We ran MACE-MPA-0 (machine-learned potential) on trigonal InGa<sub>2</sub>Sb<sub>2</sub>As [No. 156] ((11-20) biaxial strain, ε = +0.5%) and found that its atomic volume is 30 A^3/atom.